DFT results

oxygen vacancy with incorporated nitrogen near the interface between amorphous Al2O3 and the amorphous In3GaZn2O8 beneath it, 5.2 Å into the amorphous Al2O3 from interface 1 | DFT-HSE06 (remark: one site in one model) | net spin magnetic moment in charge state 0: 1 Bohr magnetons | distance from the N atom to its nearest bonded neighbor, Al, in the 0 charge state: 1.872 Å | IAO partial charge on N (charge state 0): -0.77 e | Hirshfeld spin on the main spin-bearing atom, N, q = 0: 0.71 Bohr magnetons